DFT results

Crystal, Case, Method, Remark, Arrhenius activation energy for reaction from the adsorbed state (250 °C) [eV], "log10 of the first-order rate constant for reaction of the adsorbed species, in s⁻¹, at 250 °C"
"TiN(111), with a full layer of O in the places of the next N, and H on one O in three", "reaction O-H* + HfCl4 → O-HfCl3* + HCl, 0.93 nm² cell, gas at 10 Pa", transition-state theory on optB88-vdW//r2SCAN+rVV10, r2SCAN+rVV10 missed its lab check on sticking probabilities; a higher saddle may lie on the way; includes a surface proton's move; other bonds change too, 0.20, 10.6